DFT-r2SCAN predicts that ScPd5B (P4/mmm) has a scandium 3d density of states at the Fermi energy per eV per scandium atom of 0.44, a palladium 4d density of states at the Fermi energy per eV per palladium atom of 0.26 and a boron 2p density of states at the Fermi energy per eV per boron atom of 0.25.
r2SCAN+rVV10 gives Ba2RhInN (P4/mmm) a barium 5d density of states at the Fermi energy per eV per barium atom of 0.41, a rhodium 4d density of states at the Fermi energy per eV per rhodium atom of 0.59, an indium 5s density of states at the Fermi energy per eV per indium atom of 0.058, an indium 5p density of states at the Fermi energy per eV per indium atom of 0.98 and a nitrogen 2p density of states at the Fermi energy per eV per nitrogen atom of 0.29.